Σ15 (5-12)[11-2] symmetric tilt grain boundary in fluorite NiSi2
functional: r²SCAN
site-to-nucleus distance of the largest interstitial site: 2.41 Å

electron-attachment-induced dissociation of gaseous AsH into As⁻ and a neutral hydrogen atom
functional: ωB97M-V//ωB97X-D3(BJ)
remark: not checked against measurements
thermochemical threshold at 0 K: 1.98 eV

4-layer WSe2 with AbA BcB CbC AcA stacking, sites lettered from the bottom, anions in capitals
functional: rev-vdW-DF2 with spin-orbit coupling
remark: not checked against measurements
VBM at Γ relative to the vacuum level above: -5.006 eV
contribution of layer 1 from the bottom to the valence band maximum: 9 %
contribution of layer 2 from the bottom to the valence band maximum: 41 %
contribution of layer 3 from the bottom to the valence band maximum: 41 %
contribution of layer 4 from the bottom to the valence band maximum: 9 %
CB edge position (0.56 of the way from the zone centre to K) vs. top vacuum level: -4.022 eV

c-Si, interstitial magnesium atom (Mg_i), charge +2
functional: r²SCAN
direction-independent on-site spring constant k of magnesium: 8.7 eV/Å²

amorphous HfO2 surface bearing 6.7 OH groups per nm², reaction O-H* + Ru(EtCp)2 → O-Ru(EtCp)* + EtCpH (Ru(EtCp)2 = bis(ethylcyclopentadienyl)ruthenium) at a full inhibitor layer of bis(dimethylamino)dimethylsilane (bound by SiMe2(NMe2)2 + H* → SiC4H12N* + C2H7N; 1.7 per nm²), 1.19 nm² cell
functional: rev-vdW-DF2//r²SCAN+rVV10
remark: not checked against measurements; a surface atom is drawn up, over an unknown barrier; an unconfirmed saddle; one patch of a glass that a learned potential made
transition-state level, with the zero of energy at the separated reactants: 3.03 eV
transition-state energy relative to the adsorbed state: 3.70 eV
shift of the transition-state energy by the inhibitor, inhibited less uninhibited surface, each at its best site: 2.21 eV

bulk solid ScF3 (Pm-3m), etch reaction ScF3(s) + pyridine(g) → ScF3(py)(g) (py = pyridine)
functional: HSE06-D3(BJ)//r²SCAN+rVV10
remark: only r2SCAN+rVV10 has a lab check's verdict
energy change of the overall reaction per etched atom: 2.11 eV

Ge-I, oxygen–phosphorus complex (O_i–P_Ge), at the measured lattice, charge +1, atom: O with 1 P at 1.57 Å and 1 Ge at 1.84 Å, part of the defect
functional: HSE06 ΔSCF on r²SCAN geometries
remark: such values missed their lab check; one k-point can split like atoms by about 0.3 eV
O 1s core-level shift with respect to the oxygen interstitial in the 0 charge state: 1.66 eV

TiAl (#123), unsupported (111) film with a thickness of 0.92 nm, made, indices of the four-atom cell, 4 atomic layers
functional: r²SCAN
remark: not checked against measurements; magnetic here, unlike the bulk, perhaps spuriously
energy per atom relative to the bulk crystal at 0 K: 0.371 eV/atom
effective surface energy γ_eff at 0 K (excess energy per nominal area): 1.71 J/m^2

wurtzite GaN (#186), gallium-site arsenic (AsGa), charge 0, atom: N with 4 Ga at 1.87 to 2.21 Å, 2.7 Å from the defect
functional: PBEsol ΔSCF on r²SCAN geometries
remark: such values missed their lab check
change in nitrogen 1s binding energy from its perfect-crystal value: -1.34 eV

bare Ru(0001), C atom (in C2H6N; bonded to 3 H and N; one of 2 alike) of the adsorbed product of the step Hf(NMe2)4 → Hf(NMe2)3* + NMe2*, coverage 0.99 per nm²
functional: r²SCAN on r²SCAN+rVV10 geometries
remark: the product may have lower forms
ground-state Bader charge of C: 0.31 e
final-state partial charge on C from Bader analysis, including the charge of the core hole: -0.78 e
Bader electron gain ΔN of the adsorbate in response to core ionization (overestimates the transferred charge): 0.62
range of initial-state C 1s core-level shifts among like atoms (max − min): 0.28 eV

amorphous TiO2 surface bearing 4.1 OH groups per nm², tricarbonyl(cycloheptatriene)molybdenum adsorbed, 1.46 nm² cell
functional: ωB97M-V//r²SCAN+rVV10
remark: not checked against measurements; one patch of a glass that a learned potential made
energy of molecular adsorption, with negative values meaning bound: -1.10 eV

gas-phase reaction BiMe3 + NH3 → BiMe2(NH2) + CH4
functional: CCSD(T)//PBE0-D3(BJ)
remark: not checked against measurements
ΔH_rxn at 298 K: -9.0 kJ mol⁻¹